DFT results

r2SCAN gives LiYPt2 (Fm-3m) a net magnetic moment μ of 0.00 μ_B/atom. r²SCAN+rVV10 gives In2ZnBr4 (P21) a calculated density of 4.62 g/cm3, a decomposition energy ΔEd (compound minus competing phases) of 9 meV atom⁻¹ and an energy of cohesion of 2.69 eV atom⁻¹. r2SCAN predicts that CaCuAl2 (Cmcm) (element: H) has an average binding energy of inserted H of 0.19 eV. r²SCAN+U+rVV10 predicts that VCoTl2Cl6 (Pc) has a formation energy per atom of -1.28 eV atom⁻¹. r²SCAN+rVV10 gives TaRb2Br6 (I4/mmm) a current spin polarization along the optimal direction of 0.0 %, a maximal altermagnetic spin-splitting energy of 0.00 eV and an average altermagnetic (AM) splitting of opposite-spin bands of 0.000 eV. PBE gives MnCr5As2 (P-4m2) (spin polarisation off) a formation energy per atom of -0.04 eV atom⁻¹. PBE gives LiAlSiO4 (Pc) a net magnetic moment μ of 0.00 μ_B/atom. HSE06 predicts that Au2LiNaS4 (C2/m) has a calculated minimum direct band gap of 1.96 eV, a calculated density of 5.37 g/cm3 and a decomposition energy ΔEd (compound minus competing phases) of 50 meV atom⁻¹.